First-principles data

Cd2HgS3 [P3m1], neutral S vacancy (site 4 of 6), 36-atom cell, from the pure elements | revTPSS (remark: doubtful: it includes the strain energy of another functional's geometry) | formation energy E_f: 1.54 eV
ordered Si0.5Ge0.5 [C2/m, monoclinic], neutral H in an interstitial position, 36-atom cell, Si-rich | DFT (LDA) (remark: doubtful: it includes the strain energy of another functional's geometry) | formation energy E_f: 1.04 eV
GeSSe [P3m1, trigonal], neutral vacant S site (site 2 of 2), 24-atom cell, from the pure elements | PBE+D3(BJ) | formation energy E_f: 1.15 eV
Ta6CN2 [P312], neutral N interstitial, 27-atom cell, from the pure elements | PET-OMAD-S (machine-learned potential) | formation energy E_f: -1.29 eV
Mo2W2S3Se5 [P3m1, trigonal], neutral S on the Mo site (next to 6 Se), 36-atom cell, from the pure elements | PET-OMat-S+D3(BJ) (machine-learned potential) | formation energy E_f: 4.47 eV
Si5P6O25 [R-3, rhombohedral], neutral vacant Si site (site 3 of 3), 36-atom cell, from the pure elements | DFT (r2SCAN) (remark: doubtful: it includes the strain energy of another functional's geometry) | formation energy E_f: 15.98 eV
GaCuBaP2 [I-4m2, tetragonal], neutral vacant Ga site, 25-atom cell, from the pure elements | DFT-PBEsol | formation energy E_f: 1.60 eV
Pt4MoTaSi6 [Pm, monoclinic], neutral Mo on the Pt site (site 2 of 4), 24-atom cell, from the pure elements | PET-OMAD-S (machine-learned potential) | formation energy E_f: 1.85 eV